DFT results

Q: What does r2SCAN+rVV10 give for a C atom (in CH3O; bonded to 3 H and O) of the adsorbed product of the step MeOH → OMe* + H* (MeOH dissociates at a bond to H) on adsorbate-free wurtzite-type ZnO(10$\bar{1}$0) (coverage 0.75 × 10¹⁴ cm⁻²) (remark: the product may have lower forms)?
A: The minimum bond distance r$_{min}$(C–H) is 1.09 Å, the distance from C to its farthest bonded H neighbor is 1.10 Å, the r(C-O) is 1.42 Å and the z coordinate relative to the highest non-hydrogen atom of the slab without adsorbate is 2.5 Å.